{"formula": "CaPtPdGa2 intermetallic", "sg": "P4/nmm, #129", "case": "(100) slab, 6.1-Å-thick slab", "xc": "HSE06", "remark": "doubtful: it includes the strain energy of another functional's geometry", "surface formation energy [J/m^2]": 1.0}
{"formula": "Ca2GaAl", "sg": "Cmcm", "xc": "r2SCAN", "N(E) within ~0.4 eV of EF [states/eV per atom]": 0.558}